Calculated properties

DFT (LDA) gives ZnHfS2O (Cc, no. 9) (remark: doubtful: the cell and its end members may not have kept one structure) an enthalpy of mixing ΔH_mix from the R3c end members ZnHfO3 and ZnHfS3 of -2.797 meV per atom.